Computed values

When Bi2TeSe2 [No. 160] is calculated with r²SCAN+rVV10, the lattice thermal conductivity along the most conductive direction at room temperature (BTE, r2SCAN) is 2.17 W m-1 K-1.
When monocalcium aluminate (CaAl2O4) [No. 227] is calculated with r²SCAN, the lattice thermal conductivity along the most conductive direction at room temperature (BTE, r2SCAN) is 7.70 W m-1 K-1.
When Zr3SiO8 [P-43m] is calculated with r²SCAN, the lattice thermal conductivity along the most conductive direction at room temperature (BTE, r2SCAN) is 7.43 W m-1 K-1.
We ran r²SCAN+rVV10 on GdAgTe2 [No. 113] (temperature: 300) (remark: without scattering by spins) and found that its lattice thermal conductivity along the most conductive direction at room temperature (BTE, r2SCAN) is 1.15 W m-1 K-1, its r2SCAN-BTE orientationally averaged lattice thermal conductivity at room temperature in the isotopically pure limit is 1.15 W m-1 K-1, its lattice thermal conductivity along the a axis at room temperature from the Boltzmann transport equation with r2SCAN is 1.15 W m-1 K-1, its κL along b at room temperature (r2SCAN, phonon BTE) is 1.15 W m-1 K-1 and its κph ∥ c (300 K, BTE, r2SCAN) is 1.14 W m-1 K-1.
We ran r²SCAN on Zn2TeSe [I-42d] and found that its lattice thermal conductivity along the most conductive direction at room temperature (BTE, r2SCAN) is 11.14 W m-1 K-1.
We ran r²SCAN on Sr2Ga2S5 [No. 61] and found that its lattice thermal conductivity along the most conductive direction at room temperature (BTE, r2SCAN) is 1.68 W m-1 K-1.
When MgHg2CdTe4 [No. 121] is calculated with r²SCAN+rVV10, the lattice thermal conductivity along the most conductive direction at room temperature (BTE, r2SCAN) is 0.74 W m-1 K-1 and the relative increase in κph at room temperature with all elements monoisotopic (r²SCAN including dispersion forces) is 0.45 %.
When rutile MgF2 [P42/mnm] is calculated with r²SCAN, the lattice thermal conductivity along the most conductive direction at room temperature (BTE, r2SCAN) is 29.82 W m-1 K-1 and the lattice thermal conductivity enhancement on isotopic purification at room temperature (r2SCAN) is 1.52 %.
We ran r²SCAN+rVV10 on Hg2CdTe2S [No. 36] and found that its lattice thermal conductivity along the most conductive direction at room temperature (BTE, r2SCAN) is 0.51 W m-1 K-1.
When MgGa2SiAs4 [No. 121] is calculated with r²SCAN, the lattice thermal conductivity along the most conductive direction at room temperature (BTE, r2SCAN) is 21.41 W m-1 K-1.
We ran r²SCAN on digallium tritelluride (Ga2Te3) [No. 9] and found that its lattice thermal conductivity along the most conductive direction at room temperature (BTE, r2SCAN) is 3.82 W m-1 K-1.
When In6TeO12 [No. 148] is calculated with r²SCAN, the lattice thermal conductivity along the most conductive direction at room temperature (BTE, r2SCAN) is 6.09 W m-1 K-1.
When MgCd2Se3 [Imm2] is calculated with r²SCAN, the lattice thermal conductivity along the most conductive direction at room temperature (BTE, r2SCAN) is 6.14 W m-1 K-1.
When Ba2SnS3F2 [No. 62] is calculated with r²SCAN, the lattice thermal conductivity along the most conductive direction at room temperature (BTE, r2SCAN) is 2.99 W m-1 K-1.
We ran r²SCAN+rVV10 on Cu2HgSiTe2Se2 [No. 42] (temperature: 300) and found that its lattice thermal conductivity along the most conductive direction at room temperature (BTE, r2SCAN) is 1.05 W m-1 K-1, its r2SCAN-BTE orientationally averaged lattice thermal conductivity at room temperature in the isotopically pure limit is 0.97 W m-1 K-1, its four-phonon scattering fraction for heat-carrying modes at room temperature from the Boltzmann transport equation with r2SCAN is 34.0 %, its phonon mean free path at 50% cumulative lattice thermal conductivity at room temperature (BTE, r2SCAN) is 8.0 nm, its lattice thermal conductivity along the a axis at room temperature from the Boltzmann transport equation with r2SCAN is 1.02 W m-1 K-1 and its κL along b at room temperature (r2SCAN, phonon BTE) is 1.05 W m-1 K-1.
When Li3As [P63/mmc] is calculated with r²SCAN+rVV10, the lattice thermal conductivity along the most conductive direction at room temperature (BTE, r2SCAN) is 3.53 W m-1 K-1.
We ran r²SCAN on orthorhombic SZO [No. 62] and found that its lattice thermal conductivity along the most conductive direction at room temperature (BTE, r2SCAN) is 3.93 W m-1 K-1.
When NaLuTe2 [No. 166] is calculated with r²SCAN+rVV10, the lattice thermal conductivity along the most conductive direction at room temperature (BTE, r2SCAN) is 2.86 W m-1 K-1.
We ran r²SCAN+rVV10 on NbSe2Br2 [P-1] and found that its lattice thermal conductivity along the most conductive direction at room temperature (BTE, r2SCAN) is 6.12 W m-1 K-1.
When defect chalcopyrite CdGa2Te4 [I-4] is calculated with r²SCAN+rVV10, the lattice thermal conductivity along the most conductive direction at room temperature (BTE, r2SCAN) is 3.84 W m-1 K-1.
We ran r²SCAN+rVV10 on Ga4GeSb2Te [No. 121] and found that its lattice thermal conductivity along the most conductive direction at room temperature (BTE, r2SCAN) is 14.01 W m-1 K-1.
We ran r²SCAN on Zn2MoO4(TeO3) [No. 4] and found that its lattice thermal conductivity along the most conductive direction at room temperature (BTE, r2SCAN) is 1.70 W m-1 K-1.
When In6MoO12 [No. 148] is calculated with r²SCAN, the lattice thermal conductivity along the most conductive direction at room temperature (BTE, r2SCAN) is 2.48 W m-1 K-1.
When indium monotelluride (InTe) [No. 194] is calculated with r²SCAN+rVV10, the lattice thermal conductivity along the most conductive direction at room temperature (BTE, r2SCAN) is 7.75 W m-1 K-1.
When InGaAlSb3 [No. 44] is calculated with r²SCAN+rVV10, the lattice thermal conductivity along the most conductive direction at room temperature (BTE, r2SCAN) is 17.10 W m-1 K-1.
We ran r²SCAN on RbScTe2 [No. 166] and found that its lattice thermal conductivity along the most conductive direction at room temperature (BTE, r2SCAN) is 2.87 W m-1 K-1.
We ran r²SCAN on BaSrLuBiO6 [P21] (temperature: 300) and found that its lattice thermal conductivity along the most conductive direction at room temperature (BTE, r2SCAN) is 2.82 W m-1 K-1, its r2SCAN-BTE orientationally averaged lattice thermal conductivity at room temperature in the isotopically pure limit is 2.69 W m-1 K-1, its four-phonon scattering fraction for heat-carrying modes at room temperature from the Boltzmann transport equation with r2SCAN is 10.8 %, its phonon mean free path at 50% cumulative lattice thermal conductivity at room temperature (BTE, r2SCAN) is 25.6 nm, its lattice thermal conductivity along the a axis at room temperature from the Boltzmann transport equation with r2SCAN is 2.69 W m-1 K-1 and its κL along b at room temperature (r2SCAN, phonon BTE) is 2.82 W m-1 K-1.
When Na2HfSi2O7 [P-1] is calculated with r²SCAN, the lattice thermal conductivity along the most conductive direction at room temperature (BTE, r2SCAN) is 2.26 W m-1 K-1.
We ran r²SCAN on CaTm2Te4 [No. 10] and found that its lattice thermal conductivity along the most conductive direction at room temperature (BTE, r2SCAN) is 3.66 W m-1 K-1.
When LaErO3 [Pnma] is calculated with r²SCAN, the lattice thermal conductivity along the most conductive direction at room temperature (BTE, r2SCAN) is 2.29 W m-1 K-1.
We ran r²SCAN+rVV10 on ordered GeSe0.875S0.125 [No. 2] and found that its lattice thermal conductivity along the most conductive direction at room temperature (BTE, r2SCAN) is 6.68 W m-1 K-1.
When AlSiP [R3m] is calculated with r²SCAN, the lattice thermal conductivity along the most conductive direction at room temperature (BTE, r2SCAN) is 90.15 W m-1 K-1.